First-principles data

Within r2SCAN-D4/SMD//B3LYP-D4, Zn–O cleavage by HBr(aq) in Zn(OH)(H2O)2–OZn(OH)(H2O)2 (In, Ga, Zn or Sn oxide model cluster, e.g. for IGZO or ITO) (1 M pre-complexed etchant, +3 explicit H2O, new metal-ligand bond forms first) (remark: this method missed its lab check; the change with temperature is unreliable; the metal has fewer neighbors than in many solids, so may react far more easily than its film; the metal may hold too few waters; ωB97M-V's barriers on metals are below measured ones; forms with a further bridge, which can be much lower, were left out) is found to have a log10 of the Eyring rate constant per bond (s⁻¹) at 80 °C and 1 M preassociated etchant of 7.5.
the aqueous cleavage of the Ge-Si bond of Ge(OSiH3)2(SiH3)-SiH3 (a cluster model of SiGe under its native oxide) by HF (microsolvated by 3 extra waters, 1 mol/L etchant, associative route) was studied in LC-ωPBE-D3(BJ)/SMD//B3LYP-D4 (remark: this method missed its lab check; the change with temperature is unreliable; ωB97M-V's barriers for Ge and SiGe are far above those from measured etch rates), where its log10 of the pseudo-first-order Eyring rate constant per bond in s⁻¹ at 80 °C and 1 mol/L etchant equals -12.8.